We ran derived from a search for surface states (r2SCAN) on Mg23ZnSb4As4N8 (space group P4/mmm) (remark: may differ on a face or cut of like energy; a learned potential puts a cut that couldn't be used 0.21 J/m² lower) and found that its share of the crystal's semilocal gap that the face keeps is 52 %. When Mg9Sb2AsN3 (space group P-3m1) is calculated with derived from a search for surface states (r2SCAN+rVV10) (remark: may differ on a face or cut of like energy), the share of the crystal's semilocal gap that the face keeps is 81 %. We ran derived from a search for surface states (r2SCAN) on SrSiO₄H₂ (space group P2₁2₁2₁) (remark: may differ on a face or cut of like energy) and found that its share of the crystal's semilocal gap that the face keeps is 89 %. We ran derived from a search for surface states (r2SCAN) on Mg₆SbPN₂ (space group Fm-3m) (remark: the crystal distorts in a learned potential) and found that its share of the crystal's semilocal gap that the face keeps is 78 %. When RaAg2GeS4 (space group I222) is calculated with derived from a search for surface states (r2SCAN) (remark: may differ on a face or cut of like energy), the share of the crystal's semilocal gap that the face keeps is 100 %. We ran derived from a search for surface states (r2SCAN) on Be₃CdTe₄ (space group I-42m) (remark: may differ on a face or cut of like energy) and found that its share of the crystal's semilocal gap that the face keeps is 91 %. When CdMgCa₃O₅ (space group Cm) is calculated with derived from a search for surface states (r2SCAN) (remark: may differ on a face or cut of like energy), the share of the crystal's semilocal gap that the face keeps is 91 %. When Al₂CdTe₄ (space group Pmn2₁) is calculated with derived from a search for surface states (r2SCAN+rVV10), the share of the crystal's semilocal gap that the face keeps is 99 %. We ran derived from a search for surface states (r2SCAN) on ordered In₀.₅Al₀.₅P (space group I-42d) (remark: may differ on a face or cut of like energy) and found that its share of the crystal's semilocal gap that the face keeps is 84 %. When Ga₃AsSe₃ (space group Pmm2) is calculated with derived from a search for surface states (r2SCAN+rVV10), the share of the crystal's semilocal gap that the face keeps is 100 %. We ran derived from a search for surface states (r2SCAN) on Be₂Zn₂Se₃S (space group C2) (remark: may differ on a face or cut of like energy) and found that its share of the crystal's semilocal gap that the face keeps is 96 %. We ran derived from a search for surface states (r2SCAN) on wurtzite AlAs (remark: may differ on a face or cut of like energy) and found that its share of the crystal's semilocal gap that the face keeps is 86 %. When AlScZnO₄ (space group P2/m) is calculated with derived from a search for surface states (r2SCAN), the share of the crystal's semilocal gap that the face keeps is 99 %. When Al₂ZnO₄ spinel (space group Fd-3m) is calculated with derived from a search for surface states (r2SCAN), the share of the crystal's semilocal gap that the face keeps is 76 %. We ran derived from a search for surface states (r2SCAN) on Zn2SnSiN4 (space group Pmn21) and found that its share of the crystal's semilocal gap that the face keeps is 92 %. When ordered BeTe₀.₅Se₀.₅ (space group I-42d) is calculated with derived from a search for surface states (r2SCAN+rVV10) (remark: may differ on a face or cut of like energy), the share of the crystal's semilocal gap that the face keeps is 90 %. We ran derived from a search for surface states (r2SCAN+rVV10) on CaMg2Te3 (space group Pnnm) and found that its share of the crystal's semilocal gap that the face keeps is 83 %. We ran derived from a search for surface states (r2SCAN) on MgPH (space group Ama2) (remark: may differ on a face or cut of like energy; a learned potential puts a cut that couldn't be used 0.07 J/m² lower) and found that its share of the crystal's semilocal gap that the face keeps is 100 %. We ran derived from a search for surface states (r2SCAN) on Sr₄GeSi₃O₁₆H₈ (space group P2) (remark: may differ on a face or cut of like energy) and found that its share of the crystal's semilocal gap that the face keeps is 91 %. We ran derived from a search for surface states (r2SCAN) on AlBe₂CuTe₃Se (space group P1) (remark: may differ on a face or cut of like energy) and found that its share of the crystal's semilocal gap that the face keeps is 69 %. We ran derived from a search for surface states (r2SCAN+rVV10) on zinc-blende BeTe and found that its share of the crystal's semilocal gap that the face keeps is 85 %. When Dy₂CaSe₄ (space group P2/m) is calculated with derived from a search for surface states (r2SCAN+rVV10) (remark: 4f levels left out), the share of the crystal's semilocal gap that the face keeps is 100 %. We ran derived from a search for surface states (r2SCAN) on ordered Ga₀.₂₅Al₀.₇₅N (space group Cmcm) and found that its share of the crystal's semilocal gap that the face keeps is 87 %. When antiperovskite Mg₃SbN is calculated with derived from a search for surface states (r2SCAN+rVV10) (remark: may differ on a face or cut of like energy), the share of the crystal's semilocal gap that the face keeps is 97 %. When stillwellite-type BaBAsO₅ is calculated with derived from a search for surface states (r2SCAN), the share of the crystal's semilocal gap that the face keeps is 94 %. When melilite-type MgBa₂Ge₂O₇ is calculated with derived from a search for surface states (r2SCAN) (remark: may differ on a face or cut of like energy), the share of the crystal's semilocal gap that the face keeps is 85 %. We ran derived from a search for surface states (r2SCAN) on Ba₂As₂O₇ (space group Pnma) and found that its share of the crystal's semilocal gap that the face keeps is 100 %. We ran derived from a search for surface states (r2SCAN) on AlSi₃C₃N (space group Pmn2₁) (remark: may differ on a face or cut of like energy) and found that its share of the crystal's semilocal gap that the face keeps is 100 %. When BeAg₂SiSe₂S₂ (space group P1) is calculated with derived from a search for surface states (r2SCAN+rVV10) (remark: may differ on a face or cut of like energy; a learned potential puts a cut that couldn't be used 0.12 J/m² lower), the share of the crystal's semilocal gap that the face keeps is 95 %. We ran derived from a search for surface states (r2SCAN) on Sr₂AlPO₈H₄ (space group I-4) and found that its share of the crystal's semilocal gap that the face keeps is 85 %. When Ag2ZnBe3Al2Te8 (space group P-4) is calculated with derived from a search for surface states (r2SCAN+rVV10) (remark: may differ on a face or cut of like energy), the share of the crystal's semilocal gap that the face keeps is 83 %. When SrGe₄O₉ (space group P321) is calculated with derived from a search for surface states (r2SCAN) (remark: a learned potential puts a cut that couldn't be used 0.25 J/m² lower), the share of the crystal's semilocal gap that the face keeps is 71 %.